Simulation summary

Crystal & Symmetry & Case & Method & Energy difference ΔE with respect to the unstrained lattice [meV/atom] & Uniaxial normal stress (compression negative) [GPa] \\
\hline
Pb$_{6}$Cd$_{4}$Se$_{4}$TeS$_{5}$ & Pm & -4.5% strain applied along the [100] axis & SevenNet-0 (machine-learned potential) & 6.423 & -1.609 \\